{"compound": "the fourth transition state in the aqueous cleavage of the Si-N bond of Si(NH2)3-N(SiH3)2 (a cluster model of silicon nitride) by acetic acid", "system": "3 further explicit waters, etchant at 1 mol/L, associative path; at this point: Si-N breaks", "method": "ωB97M-V/SMD//B3LYP-D4", "Si-N Wiberg bond order (bond to the leaving group)": 0.08, "intrinsic atomic orbital charge on the central Si [e]": 1.78, "intrinsic atomic orbital charge on the leaving N [e]": -1.40}
{"compound": "reaction Ti(N(CH3)2)2(NH)Cl2* → Ti(N(CH3)2)2(NH)Cl* + Cl* on N/Ti-terminated TiN(100)", "method": "harmonic transition-state theory on r2SCAN+rVV10//rev-vdW-DF2", "remark": "the same calculation in rev-vdW-DF2 missed its lab check on barriers", "log10 of the forward rate constant in s⁻¹ (200 °C)": 6.4, "log10 of the forward rate constant in s⁻¹ (300 °C)": 7.6, "log10 of the forward rate constant in s⁻¹ (400 °C)": 8.4, "log10 of the backward rate constant in s⁻¹ (300 °C, per site at unit coverages)": 5.3}
{"compound": "3-layer MoS2 nanosheet with mirror-symmetric AbA–BcB–AbA stacking", "system": "anion positions in capital letters, lowest atomic plane first", "method": "DFT-LDA", "remark": "not checked against measurements", "lattice constant (fixed at the lone layer's) [Å]": 3.120, "electrostatic potential step (vacuum above minus below) [mV]": 0.0, "out-of-plane 2D polarization (positive upward) [pC/m]": 0.000}
{"compound": "elementary step MoN(CO)2* + * → Mo(CO)2* + N* on Mo(110)", "method": "harmonic transition-state theory on optB88-vdW//rev-vdW-DF2", "remark": "the same calculation in rev-vdW-DF2 missed its lab check on barriers", "log10 of the forward rate constant in s⁻¹ (200 °C)": 4.9, "log10 of the forward rate constant in s⁻¹ (300 °C)": 6.3, "log10 of the forward rate constant in s⁻¹ (400 °C)": 7.2, "log10 of the backward rate constant in s⁻¹ (300 °C, per site at unit coverages)": 8.2}
{"compound": "Al in place of one Ni atom in the top plane of the Ni-terminated δ-Ni2Si(100) surface", "system": "axes b < a < c", "method": "r2SCAN+rVV10 on rescaled rev-vdW-DF2 geometries", "remark": "the same calculation in rev-vdW-DF2 missed its lab check on pure metals; the clean slab may be magnetic", "substitution energy (Al taken from solid Al, Ni returned to ferromagnetic solid Ni) [eV]": -0.39}
{"compound": "organosilicate glass (SiCOH) with two methyl groups to three Si (modelled as Si27C18O45H54)", "system": "one H2O molecule, at one cell's bottleneck, centred 2.19 Å from the nearest atom of the undisturbed glass, closest contact H to H 2.23 Å", "method": "transition-state theory on r2SCAN+rVV10", "remark": "not checked against measurements; the glass is a bond-switching model; a lower path may be missing; the top is approximate, as no saddle converged; uncertain by an order of magnitude or more; a real film may be far more permeable", "log10 of the permeability in mol/(m s Pa) (that cell's, dilute gas, 200 °C)": -11.4, "log10 of the permeability in mol/(m s Pa) (that cell's, dilute gas, 400 °C)": -11.8}
{"compound": "gaseous SiFBrI", "system": "name: bromofluoroiodosilyl radical", "method": "ωB97M-V without VV10//ωB97X-D3(BJ)", "remark": "not checked against measurements", "mean static electronic polarizability [Å³]": 12.7}
{"compound": "the reaction Ru(cymene)* + O* → Ru(cyclo[C(C(CH3)2)CHCHC(CH3)CHCH])* + OH* on Ru(0001)", "system": "cymene: p-cymene", "method": "harmonic transition-state theory on RPBE//rev-vdW-DF2", "remark": "the barrier may be too low, as DFT didn't follow the whole path", "log10 of the forward rate constant in s⁻¹ (200 °C, per site at unit coverages)": -0.7, "log10 of the forward rate constant in s⁻¹ (300 °C, per site at unit coverages)": 1.8, "log10 of the forward rate constant in s⁻¹ (400 °C, per site at unit coverages)": 3.5, "log10 of the backward rate constant in s⁻¹ (300 °C, per site at unit coverages)": 12.9}